DFT results

Compound, Space group, System, Theory, Remark, Result
triclinic Ge₆STe₅, P1, +1.5% biaxial strain in the (001) plane, GGA-PBEsol, doubtful: the gap is so narrow that the bands may be inverted, mh* (harmonic average over directions) 0.175 mₑ
orthorhombic Al₃As₂Sb, Imm2, +1% uniaxial strain along [010], GGA-PBEsol, -, calculated minimum vertical band gap 0.953 eV
GeSi3O8, R3m, -, DFT-LDA, -, cell length a 5.313 Å; cell length c 26.11 Å; ρ_calc 2.223 g/cm3; average nearest-neighbor distance ⟨dNN⟩ 1.610 Å
GeSiO2S2, C2, +2.25% shear strain between [010] and [100], HSE06@PBE, -, calculated minimum vertical band gap 3.571 eV
rhombohedral BiSbSTe₂, R3m, -2% biaxial strain in the (0001) plane, PBE+D3(BJ), -, lowest zone-center optical phonon frequency (negative if imaginary) 47.78 cm⁻¹
monoclinic ordered AlP₀.₅As₀.₅, Cm, -, GGA-PBEsol, doubtful, CBM effective mass 0.31 mₑ
TaSSe, P-3m1, P-3m1 order with 25% unlike pairs, GGA-PBE, doubtful, density of states N(E) averaged over approximately EF ± 0.4 eV 0.641 states/eV per atom
cubic trilithium bismuthide, -, "-2.25% uniaxial strain along [111], other dimensions held", GGA-PBEsol, without LO-TO splitting, highest-frequency Γ mode without LO–TO splitting 351 cm⁻¹
orthorhombic CSi₂, Imma, -, GGA-PBEsol, -, density of states N(E) averaged over approximately EF ± 0.2 eV 0.170 states/eV per atom
rhombohedral AlGa₂InSb₄, R3m, -3% uniaxial strain along [11-20], MACE-MPA-0 (machine-learned potential), -, volume per atom 30.9 Å3/atom
cubic Laves phase Pd₂Sr, Fd3̄m, -, GGA-PBE, without LO-TO splitting, highest-frequency Γ mode without LO–TO splitting 202 cm⁻¹
HfTa, Cmmm, on the lattice of HfZr, PBE+rVV10L, -, density of states N(E) averaged over approximately EF ± 0.2 eV 1.783 states/eV per atom
EuPdCdCu, F-43m, -, LDA (VWN), -, mean Fermi speed 2.699 10⁵ m/s; max. atomic spin moment ms 6.592 Bohr magnetons
hcp zinc metal, P6₃/mmc, +0.75% biaxial strain in the (11-20) plane, GGA-PBEsol, -, ε⊥ (normal to the (112̄0) plane) -0.278 %
orthorhombic Co₂Fe₅, Fmmm, +2.4% biaxial strain in the (001) plane, GGA-PBE, -, volume per atom 11.8 Å3/atom
rhombohedral PdCo₅, R32, -3% uniaxial strain along [1-100], GGA-PBEsol, -, average transverse strain 0.937 %